DFT results

Li2TaNbO6 (Amm2, #38), +4.5% isotropic strain within the (100) plane; HSE06@PBE; calculated band gap Eg 5.48 eV